Calculated properties

With strained cells' stresses (r2SCAN+rVV10), we obtain for ordered Mg0.8Zn0.2Se in #4 (temperature: 900, bands: hse06, carriers: electrons, doping: 19) a longitudinal elastic constant supplied to AMSET of 78 GPa.
Calculations on GeSiS4 in I-4 with strained cells' stresses (r2SCAN+rVV10) yield a longitudinal elastic constant supplied to AMSET of 56 GPa.
With strained cells' stresses (r2SCAN+rVV10), we obtain for CdHg2S3 in #9 a longitudinal elastic constant supplied to AMSET of 81 GPa.
With strained cells' stresses (r2SCAN+rVV10), we obtain for Li2InAlSe4 in I-4 a longitudinal elastic constant supplied to AMSET of 62 GPa.
With strained cells' stresses (r2SCAN+rVV10), we obtain for Cd3Te2Se in Imm2 (temperature: 600, bands: hse06, carriers: holes, doping: 19) a longitudinal elastic constant supplied to AMSET of 65 GPa.
Calculations on Ag3K2RbAs2 in #166 with strained cells' stresses (r2SCAN+rVV10) yield a longitudinal elastic constant supplied to AMSET of 48 GPa.
With strained cells' stresses (r2SCAN+rVV10), we obtain for CdAg2SiTe4 in #82 a longitudinal elastic constant supplied to AMSET of 66 GPa.
With strained cells' stresses (r2SCAN), we obtain for MgSiAsP in #9 (temperature: 600, bands: hse06, carriers: electrons, doping: 19) a longitudinal elastic constant supplied to AMSET of 119 GPa.